DFT results

| formula | symmetry | case | theory | remark | configurational energy (P31m ordering taken as zero) [meV per atom] |
|---|---|---|---|---|---|
| monoclinic Ga2AlCu3Te6 | Cm | Cm ordering, 40% unlike pairs | DFT-LDA | doubtful: it includes the strain energy of another functional's geometry | -13.77 |